{"formula": "Eu₂O₂S", "sg": "P3̄m1, no. 164", "xc": "HISS", "maximum atom-resolved spin moment [Bohr magnetons]": 5.946}
{"formula": "RbKCu₂H₄", "sg": "F4̄3m, no. 216", "xc": "HSE06", "average volume per atom [A^3/atom]": 14.7}
{"formula": "Cd₂HgSSe₂", "sg": "Cmc2₁, no. 36", "case": "(100) slab, 12.8 Å film", "xc": "Stillinger-Weber (force field)", "surface formation energy [J/m²]": 0.80}
{"formula": "Pd3AgCu2", "sg": "P4/mmm", "case": "neutral Ag vacancy, 24-atom cell, from the pure elements", "xc": "optB86b-vdW", "remark": "doubtful: it includes the strain energy of another functional's geometry", "defect formation energy [eV]": 1.78}
{"formula": "BaZn2Al5", "sg": "Immm", "xc": "HSEsol", "calculated band gap [eV]": 0.00}
{"formula": "chalcopyrite silver aluminium telluride", "case": "Mo_Ag, 1 in 8", "xc": "r²SCAN+D3(BJ)", "substitution energy E_sub [eV]": 2.79}
{"formula": "Ta₃VW₄", "sg": "P4/mmm, no. 123", "xc": "r²SCAN+D3(BJ)-ATM+SOC", "remark": "doubtful: it includes the strain energy of another functional's geometry", "enthalpy of formation [eV/atom]": -0.07}
{"formula": "gamma-CuTi-type TiAg", "case": "(101) slab, 5.4 Å film", "xc": "r²SCAN+SOC", "remark": "doubtful", "density of electronic states g(E) within roughly 0.2 eV on either side of the Fermi level [states/eV per atom]": 1.056}
{"formula": "PdNi₃", "sg": "C2/m, no. 12", "xc": "PBEsol", "min. internuclear distance [angstrom]": 2.457}
{"formula": "Sr₂PtSn₆", "sg": "P3̄m1, no. 164", "case": "(0001) slab, 18.0 Å film", "xc": "PBEsol", "remark": "doubtful: the cells may differ in a second way, such as a distortion that only some of them made, so their differences needn't come from the stated change", "E_vac − E_F [eV]": 4.48}
{"formula": "NbMo₃S₄Se₄", "sg": "Pmm2, no. 25", "xc": "MS-PBEl", "density of electronic states g(E) within roughly 0.4 eV on either side of the Fermi level [states/eV per atom]": 0.323}
{"formula": "AgCuO₂", "sg": "P2₁/c, no. 14", "case": "(010) slab, 9.8 Å film", "xc": "r²SCAN+D4+SOC", "remark": "doubtful: it includes the strain energy of another functional's geometry", "surface formation energy [J/m²]": 1.48}